First-principles data

r²SCAN predicts that an In atom (neighbours O at 2.11, 2.14, 2.15, 2.15, 2.18 and 2.34 Å; nearest metal Ga at 3.07 Å; 4.5 Å from the defect) at interstitial H (charge 0; as H on metal; nearest metals Zn at 1.7 Å, In at 2.1 Å, In at 2.7 Å, In at 3.1 Å and Ga at 3.3 Å) in amorphous InGaZnO4 (remark: a learned potential made the glass; the structure isn't a minimum in HSE06; this form is never the stable one in HSE06) has a l = 0 component of the spin population in the atom's PAW augmentation sphere of -0.002 electrons, a np↑ − np↓ within the atomic PAW sphere of 0.002 electrons and an atomic d spin population ρd within the PAW radius of 0.005 electrons.